DFT results

With PBEsol on r2SCAN+rVV10 geometries, we obtain for a (111) slab in vacuum with 5 cation layers cleaved from bulk cubic ZrO2 (space group P-43m) (H2O uptake: 4 per 45 Å² per face) (remark: not checked against measurements; the film left that phase as it relaxed, and what it became depends on the search) a slab energy in excess of the bulk crystal and free H2O at 0 K, divided by the total area of both surfaces of -0.425 J m⁻² and a relative energy ΔE taking the bulk m-phase (P21/c) and isolated H2O at 0 K as zero of -19.6 meV per cation.
With LDA on r2SCAN+rVV10 geometries, we obtain for an isolated slab with 4 metal-atom layers built from bulk ferroelectric Pca21 HfO2 in the (101) orientation (bare slab, polar direction along c) (remark: not checked against measurements; includes the effect of the field from its faces' net charge) a surface excess energy per unit area relative to the parent crystal, averaged over both sides of 2.019 J m⁻² and a total energy relative to the bulk m-phase (P21/c) of 1195.3 meV per cation.
Calculations on a substrate-free Hf0.5Zr0.5O2 film 3 cation layers thick, cut parallel to the (110) plane of the tetragonal P42/nmc crystal (clean slab, Hf and Zr on alternating planes, indexed to a 3.6 × 3.6 × 5.2 Å bulk cell) with HSE06 on r2SCAN+rVV10 geometries (remark: not checked against measurements; the film left that phase as it relaxed, and what it became depends on the search) yield a surface excess energy per unit area relative to the parent crystal, averaged over both sides of 1.194 J m⁻², a total energy relative to the bulk m-phase (P21/c) of 776.5 meV per cation and an absolute difference in E_vac between the top and bottom surfaces of 0.01 eV.